{"formula": "Rb2WI6", "sg": "Fm-3m, No. 225", "xc": "DFT (PBE)", "polycrystalline Poisson's ratio ν (Hill average)": 0.308, "speed of sound (longitudinal, polycrystalline) [km/s]": 1.728, "S-wave velocity of the polycrystalline material [km/s]": 0.909, "Debye temperature Θ_D from the average sound velocity [K]": 86.69}
{"formula": "La4PbSb2", "sg": "I-42d, No. 122", "xc": "RPBE", "remark": "doubtful: the average over energy may be far from the value at the Fermi level itself, and can even change the other way", "density of states within about 0.4 eV of the Fermi energy [states/eV per atom]": 0.822}
{"formula": "Au2Cl3", "sg": "R-3c, No. 167", "xc": "LAK", "density of states within about 0.2 eV of the Fermi energy [states/eV per atom]": 0.861}
{"formula": "In6GaSb7", "sg": "R3m, No. 160", "xc": "DFT (PBEsol)", "cell volume per atom [Å3/atom]": 34}
{"formula": "Pb4SSe2Te", "sg": "Pm, No. 6", "xc": "r2SCAN meta-GGA", "remark": "doubtful: it includes the strain energy of another functional's geometry", "E_form [eV per atom]": -0.6}
{"formula": "In2GaAlO6", "sg": "P-6m2", "xc": "RPBE+D3", "cell volume per atom [Å3/atom]": 12}
{"formula": "MnNiInSn", "sg": "F-43m, No. 216", "xc": "PET-OMat-S (machine-learned potential)", "E_form [eV per atom]": 0.3}
{"formula": "GaAlSeS", "sg": "P3m1, No. 156", "case": "(0001) plane strained biaxially by -1.2%", "xc": "PBE+D3(BJ)", "a [angstrom]": 3.614, "c-axis lattice parameter [angstrom]": 15.94, "theoretical density [g/cm³]": 3.826, "nearest-neighbor distance averaged over all atoms [angstrom]": 2.383, "distance from selenium to the closest atom in its first coordination shell [angstrom]": 2.422, "distance from Se to its farthest first-shell neighbor [angstrom]": 2.434}